{"compound": "Ga on Si's site near the interface of pseudomorphic Si0.75Ge0.25 on Si(001)", "system": "2.1 Å inside the Si0.75Ge0.25 layer from interface no. 1, 4-fold Si coordination", "method": "DFT (r2SCAN)", "remark": "one site in one model; shallow levels aren't counted", "stable charge across the gap of Si0.75Ge0.25 [e]": -1}